DFT results

Calculations on Hf substituting for Nb (14-fold site) in Ti2Nb5Mo in I4/mmm (1 in 20) with r2SCAN meta-GGA yield an a of 4.625 Å, a unit-cell edge length c of 13.12 Å, a mean distance between the dopant and its 14 nearest neighbours of 3.060 Å and a lattice volume change on a per-atom basis of 0.676 %. With HSE06 hybrid DFT, we obtain for the (110) surface of CoPt4 in I4/m (12.9 Å film) a calculated E_gap of 0.00 eV. With PET-OMAD-S (machine-learned potential), we obtain for Cd at the In position (Cd_In) in InNi₄Zr in F4̄3m (1 of 4 replaced) a ΔE_sub of 0.15 eV. Calculations on AgPdAuSn4 in P2/m with r2SCAN meta-GGA yield a density of states N(E) averaged over approximately E_F ± 0.4 eV of 0.361 states/eV per atom and an E_mix (ref. Pd₂AuSn₄ and Ag₂AuSn₄, both R3̄m) of 8.767 meV atom⁻¹. Calculations on the (111) surface of AuCu3-type UPb3 in Pm-3m (10.9 Å film) with r2SCAN meta-GGA (remark: not the ground state; doubtful: the cells may be in different spin or electronic states, so their differences needn't come from the stated change) yield a density of states N(E) averaged over approximately E_F ± 0.2 eV of 0.668 states/eV per atom and a spin polarization around the Fermi energy of 17.41 %. With r2SCAN meta-GGA, we obtain for Cd at the Tl position (Cd_Tl) (site 1 of 2) in I₄STl₆ in P4/mnc (1 of 24 replaced) a ΔE_sub of 1.15 eV. With r²SCAN+rVV10, we obtain for a neutral Te vacancy (next to 3 W) in W3MoS6Te2 in P3m1 (36-atom cell) a calculated ε(lowest unoccupied) − ε(highest occupied) of 0.000 eV. Calculations on the (001) surface plane of H₄K₂Mg in I4/mmm (13.4 Å slab) with HSE06 hybrid DFT yield a calculated E_gap of 3.52 eV. With HSE06 hybrid DFT, we obtain for the neutral Au vacancy (V_Au) (next to 1 In and 8 Mg) in Au₂InMg₃ in Pmc2₁ (24-atom host supercell, chemical potentials taken from the elemental phases) (remark: doubtful: it includes the strain energy of another functional's geometry) a formation energy E_f of 1.65 eV. With DFT (PBEsol), we obtain for AgBa₂Cu in P2₁/m a calculated E_gap of 0.00 eV. Calculations on the neutral Si vacancy (V_Si) in GdMnSi in P4/nmm (supercell size: 24 atoms) with DFT (PBEsol) yield a mean outward relaxation of the nearest neighbours around the defect of -0.028 Å and a largest displacement of a host atom of 0.070 Å. Calculations on the (100) surface of Ga5Al7 in C2/m (6.6 Å film) with r²SCAN+D4+SOC yield a work function φ of 4.38 eV. Calculations on C at the S position (C_S) (2-fold site) in stibnite S₃Sb₂ (1 of 24 replaced) with r²SCAN+rVV10 (remark: doubtful: the moment doesn't fit the electron count, so bands are partly filled on this k-mesh) yield a M_tot per cell of 1.557 Bohr magnetons and a maximum atom-resolved spin moment of 0.566 Bohr magnetons. Calculations on CdCu₄HgSn₂Te₈ in Amm2 with r2SCAN meta-GGA yield an E_mix (ref. Cu₂CdSnTe₄ and Cu₂HgSnTe₄, both I4̄2m) of 0.016 meV atom⁻¹. With DFT (PBEsol), we obtain for Bi at the Po position (Bi_Po) in Br₄Cl₂Cs₂Po in I4/mmm (1 of 4 replaced) (remark: doubtful: the moment doesn't fit the electron count, so bands are partly filled on this k-mesh) a M_tot per cell of 0.508 Bohr magnetons and a maximum atom-resolved spin moment of 0.062 Bohr magnetons. Calculations on Al at the Zn position (Al_Zn) in Ge₂K₂O₆Zn in C222₁ (1 of 4 replaced) with r²SCAN+SOC (remark: doubtful: it includes the strain energy of another functional's geometry) yield a ΔE_sub of -2.05 eV. Calculations on the (0001) surface plane of Ni₂Rh₇ in P3̄1m (12.8 Å slab) with r²SCAN+rVV10 yield a γ_surf of 2.30 J/m2. Calculations on AuNiSb in F-43m with MS-B86bl yield a density of states N(E) averaged over approximately E_F ± 0.2 eV of 0.539 states/eV per atom and a Fermi-surface average of v_F of 7.438 10⁵ m/s. With r2SCAN meta-GGA, we obtain for the (010) surface plane of HgPSbSn₃ in P2₁/m (7.9 Å slab) a work function φ of 4.35 eV. Calculations on a neutral Al-on-In antisite (site 1 of 3) in Sc4In3AlN8 in Pm (32-atom cell) with HSE06 hybrid DFT yield a calculated largest eigenvalue gap in the neighborhood of the Fermi level of 2.255 eV and a calculated ε(lowest unoccupied) − ε(highest occupied) of 2.255 eV. With rev-vdW-DF2, we obtain for the neutral Ta vacancy (V_Ta) (17-fold site) in BGe₃Ta₅ in P6₃/mcm (36-atom host supercell, chemical potentials taken from the elemental phases) (remark: doubtful: it includes the strain energy of another functional's geometry) a formation energy E_f of 1.92 eV. With r2SCAN meta-GGA, we obtain for Ga2PBi in I-42d an a of 5.903 Å and a unit-cell edge length c of 11.63 Å. Calculations on Br₄Sb₄SeTe₃ in P3m1 with DFT-LDA yield a directionally averaged hole effective mass (harmonic mean) of 0.644 m_e, a G_VRH of 16.75 GPa, a VRH-averaged elastic modulus E of 42.33 GPa, an elastic stiffness coefficient c11 of 65.47 GPa, an elastic stiffness coefficient c12 of 19.11 GPa and an elastic stiffness coefficient c13 of 18.27 GPa. Calculations on a neutral Hf vacancy in Hf2Zr2CN3 in R-3m (32-atom cell, from the pure elements) with revTPSS (remark: doubtful: it includes the strain energy of another functional's geometry) yield a formation energy E_f of 3.18 eV. Calculations on Si₁₀VW₄ in Fmmm with PET-OMat-S (machine-learned potential) yield a lowest zone-center optical phonon frequency (negative if imaginary) of 85.73 cm⁻¹. With r2SCAN meta-GGA, we obtain for a (110)-oriented slab of AlCuNiTi (thickness of about 8 Å, with substitution of the outermost Al by Pt) a density of states N(E) averaged over approximately E_F ± 0.2 eV of 0.777 states/eV per atom. With PET-OMAD-S (machine-learned potential), we obtain for PdSSn in P2₁3 a bulk elastic modulus of 106 GPa. Calculations on Hf3Zr2MnGaSb2 in Amm2 with DFT (PBEsol) yield a calculated E_gap of 0.00 eV. Calculations on C at the N position (C_N) (site 1 of 4) in N₈Nb₅Ta₃ in P6̄m2 (4.17% C substitution) with HSE06 hybrid DFT yield a density of states N(E) averaged over approximately E_F ± 0.4 eV of 0.170 states/eV per atom. With DFT (PBEsol), we obtain for P at the Si position (P_Si) in As₂La₄SeSi in P2/m (12.5% P substitution) (remark: doubtful: the average over energy may be far from the value at the Fermi level itself, and can even change the other way) a density of states N(E) averaged over approximately E_F ± 0.4 eV of 0.312 states/eV per atom. Calculations on the (100) surface plane of BiCaMg in I4/mmm (4.5 Å slab) with v2-sregTM yield an electron affinity of 3.32 eV. With r2SCAN meta-GGA, we obtain for Re at the Ta position (Re_Ta) in O₆ScSr₂Ta in C2/m (1 of 4 replaced) (remark: doubtful: two programs disagree under PBEsol) a ΔE_sub of 5.65 eV.